| Crystal | Symmetry | Case | Functional | Remark | PAW-sphere p spin population of the atom [electrons] |
|---|---|---|---|---|---|
| alpha-quartz SiO2 | P3221 | Sn on Si's site next to interstitial F, charge 0, spin 1/2, about C1 symmetry, nucleus: O with 1 Si at 1.68 Å and 1 Sn at 2.07 Å, with the most spin | HSE06 | HSE06, which gave the structure, may spread the hole too far | 0.598 |
| baddeleyite-type hafnia | - | (C<sub>O</sub>–V<sub>O</sub>) defect complex, charge +1, spin 1/2, on the O site with 4 Hf at a mean 2.20 Å and the O site with 3 Hf at a mean 2.08 Å, about C1 symmetry, nucleus: O with 3 Hf at 2.01 to 2.17 Å, 3.03 Å from the atom with the most spin | HSE06 | this charge is never the stable one | 0.017 |